Calculated properties

At the B2GP-PLYP-D3(BJ)//ωB97X-D3(BJ) level, gaseous Cr(CO)4(PH3) (name: tetracarbonyl(phosphine)chromium) (remark: not checked against measurements; spin-contaminated; this method's vertical and adiabatic electronic energies are in an impossible order, so at least one is poor) shows a vertical electron affinity EA_v of 1.61 eV and an adiabatic EA of 1.32 eV.